r²SCAN predicts that hexagonal LiSr2AlGe2 (No. 187) has a computed bandgap energy of 0.00 eV. HSE gives Ag2InAlSe4 (I-4) a computed bandgap energy of 1.61 eV. HSE gives tetragonal Cr2TeO6 (No. 136) a computed bandgap energy of 3.46 eV. HSE predicts that orthorhombic Y2SeS2 (No. 71) has a computed bandgap energy of 2.75 eV. As measured, Si0.8Ge0.2 (alloy, amorphous) has an optical gap of 1.62 eV (film, hydrogenated (a-Si1-xGex:H), glow discharge). HSE predicts that GeSi4 (I41/a) has a computed bandgap energy of 1.11 eV. r²SCAN predicts that orthorhombic CuFeSeS (No. 35) has a computed bandgap energy of 0.59 eV. r²SCAN+rVV10 gives LuBi2O4I (P4/mmm) a computed bandgap energy of 1.90 eV. HSE predicts that rhombohedral Mg5O3(TeO3)2 (No. 155) has a computed bandgap energy of 3.55 eV. HSE gives monoclinic AlTaO4 (aluminum tantalate) (No. 12) a computed bandgap energy of 5.81 eV. r²SCAN predicts that monoclinic Ba7In2Se6F8 (No. 12) has a computed bandgap energy of 1.70 eV. DD-r²SCANH with spin-orbit coupling gives Sr2GaTaO6 (I4/m) a computed bandgap energy of 6.60 eV. GGA-PBE gives hexagonal GdHS (No. 194) a computed bandgap energy of 1.58 eV. HSE gives Cs3SrTlSn3 (Cc) a computed bandgap energy of 0.85 eV. r²SCAN predicts that CsLaS2 (R-3m) has a computed bandgap energy of 2.84 eV. PBE0 gives tetragonal BaC2O4 (barium oxalate) (No. 140) a computed bandgap energy of 5.92 eV. HSE gives triclinic LiAl(PO4)F (No. 2) a computed bandgap energy of 8.14 eV.